Simulation summary

Calculations on C2H2 adsorbed on bare Co(0001) (coverage 1.19 per nm², intact) with RPBE yield a shortest bond from adsorbate C to surface Co of 2.02 Å.
Calculations on CH3N(CH)CCH2 adsorbed on Al/Co-terminated CoAl(110) with rev-vdW-DF2 yield a shortest bond from adsorbate C to surface Co of 1.89 Å, a shortest bond from adsorbate C to surface Al of 2.23 Å, a shortest bond from adsorbate N to surface Al of 2.46 Å, a longest C-N bond length within the adsorbate of 1.47 Å and a C-C bond length within the adsorbate of 1.46 Å.